With r2SCAN, we obtain for the Nb-Ir-Al compound Nb2IrAl3 in P63/mmc a calculated density of 8.22 g cm⁻³, an energy relative to competing phases of -38 meV per atom, a cohesive energy per atom of 5.83 eV atom⁻¹ and a density of states at the Fermi level of 0.52 per eV per atom. Calculations on the (10-1) facet of PdIrO4 (palladium iridium oxide) in P2/m with RPBE yield a RPBE-calculated oxygen adsorption energy ΔE_O* of 2.68 eV, a RPBE-calculated chlorine adsorption energy ΔE_Cl* of 0.55 eV and a RPBE adsorption energy difference E_ads(O) − E_ads(Cl) of 2.13 eV. Calculations on Ba4As2Se in Pbam with r2SCAN yield a net magnetic moment μ of 0.00 μB/atom. Calculations on Mn2C (manganese carbide) in Pnnm with r2SCAN yield a G of 80 GPa and an E of 202 GPa. With r2SCAN, we obtain for Ta5FeRu6 in Immm a heat of formation of -0.35 eV atom⁻¹. Calculations on CoB (cobalt boride) in Pnma with r2SCAN yield a G of 164 GPa and an E of 422 GPa. With r²SCAN+rVV10, we obtain for C4H2BN in R3m a volume of 6.8 Å³ per atom. Calculations on Be3P2 (beryllium phosphide) in P-4m2 with r2SCAN yield a calculated density of 2.25 g cm⁻³ and a cohesive energy per atom of 3.96 eV atom⁻¹. Measurements on Be3P2 (cubic, anti-Mn2O3 type, Ia-3) find a density of 2.25 g/cm³ (298 K). Calculations on Sc9Co4Ga2Ge (scandium cobalt gallium germanide) in P4/mmm with r2SCAN yield a heat of formation of -0.44 eV atom⁻¹. Calculations on K3SbO4 in P2/c with r2SCAN yield a K0 of 56 GPa. Calculations on Sr2VSbO6 in Pna21 with HSE06 yield a volume of 17.1 Å³ per atom. With HSE06+TS (on r²SCAN+rVV10's structures, with its gain from restacking), we obtain for Co2Al3Te8 (cobalt aluminum telluride) in P-3m1 (scheme: MBD-FI, parts: layers) an E_exf (HSE06+TS) of 23.5 meV/Å^2. With r²SCAN+U, we obtain for the (11-20) facet of BeNiAl4O8 (beryllium nickel aluminum oxide) in P63mc a valence band maximum below the vacuum level of 6.75 eV. Calculations on the Ti-Au compound Ti5Au4 in P4/nmm with r2SCAN yield a calculated density of 11.22 g cm⁻³, a cohesive energy per atom of 4.54 eV atom⁻¹ and a density of states at the Fermi level of 0.654 per eV per atom. Calculations on Ga2AlN3 (gallium aluminum nitride) in I-4m2 with r²SCAN+rVV10 yield a net magnetic moment μ of 0.00 μB/atom. With r²SCAN+U, we obtain for TlPbY15Ni15O56 in R-3m a heat of formation of -2.13 eV atom⁻¹. With r2SCAN, we obtain for RbBa4O4 (rubidium barium oxide) in P4/nmm a K0 of 23 GPa. Calculations on the (20-21) surface of GeSi3C4 in P63mc with r²SCAN+rVV10 (remark: may be polar) yield a specific surface energy of 3.54 J m-2. With r2SCAN, we obtain for ZnAl2SiP4 in I-42m a computed band-gap energy of 1.75 eV. Calculations on ZnAl12 in R-3 with r2SCAN yield a heat of formation of 0.01 eV atom⁻¹. Calculations on the (111) surface of TaNbBC in Cmcm with r2SCAN yield a r2SCAN energy change on adsorption of H2O without dissociation of -1.04 eV. Calculations on the (110) facet of Ag2SeS in I-42d with r2SCAN yield an E_vac − EF of 6.19 eV. With r2SCAN, we obtain for the (101) surface of AlHfTaN4 in P21/c a specific surface energy of 2.03 J m-2. Calculations on the (10-10) facet of Ta4AlC3 MAX phase with r2SCAN yield a specific surface energy of 2.17 J m-2. Calculations on K2Cu2Ni3AlO12 in C2/m with r2SCAN yield a computed band-gap energy of 0.00 eV. With r²SCAN+rVV10, we obtain for the (001) facet of NaNbS6 (sodium niobium sulfide) in Cc (remark: perhaps lowered by a distortion) a specific surface energy of 0.27 J m-2. With HSE06, we obtain for NbS2I2 in C2/m a computed min. direct gap of 2.31 eV and a computed Eg^SOC of 2.16 eV. With r2SCAN, we obtain for Zr2MoSi4As2 in I4/mmm a volume of 17.2 Å³ per atom. Calculations on Co5Si (cobalt silicide) in P-3m1 with r2SCAN yield a G of 99 GPa and an E of 257 GPa. With HSE06, we obtain for Cu2Ti2O5 in P-1 a computed min. direct gap of 2.99 eV. Calculations on the (221) facet of Y-Pd compound YPd in Pm-3m with r2SCAN yield a specific surface energy of 1.20 J m-2. With LDA, we obtain for the (100) facet of NbPt7B (niobium platinum boride) in P4/mcc an E_vac − EF of 5.63 eV.